Simulation summary

We ran transition-state theory on ωB97M-V//r²SCAN+rVV10 on bis(cyclopentadienyl)dimethylhafnium adsorbed on a full inhibitor layer of (dimethylamino)trimethylsilane (bound by SiMe3(NMe2) + H* → SiC3H9* + C2H7N; 2.8 per nm²), less one molecule per cell, on a-SiO$_2$ with an OH site density of 4.1 sites/nm² (lateral cell area 1.45 nm², under 10 Pa of gas) (remark: not checked against measurements; one patch of a glass that a learned potential made; the slab has a lower form; with estimated vibrations) and found that its log10 of the fractional coverage of physisorbed or chemisorbed intact molecules in equilibrium with the gas at 250 °C, not counting reactions is -6.2.